Computed values

formula	space group	method	result
Ti3SiC	Cmcm	DFT-r2SCAN	crystallographic density Dx 4.51 g/cm3; energy relative to competing phases 8 meV atom⁻¹; cohesive energy 6.13 eV per atom; DOS at the Fermi level 0.61 per eV per atom
Ag5Fe4Ga3Se12	C2	DFT-r2SCAN	formation enthalpy -0.41 eV per atom
Ag2SnF6	P-31m	r²SCAN+rVV10	formation enthalpy -2.09 eV per atom
Mg3Sc6Hf2Te16	P-3m1	DFT-HSE06	calculated band-gap energy 1.13 eV
Mg3Ta4O12F2	P21/c	DFT-r2SCAN	formation enthalpy -3.21 eV per atom
Y2Co2O7	Fd-3m	r²SCAN+U	V/N 10.8 Å³/atom
Si4B2O11	C2/m	r²SCAN+rVV10	V/N 19.0 Å³/atom
Cu7Au5 (001)	C2/m	DFT-r2SCAN	electron work function 4.95 eV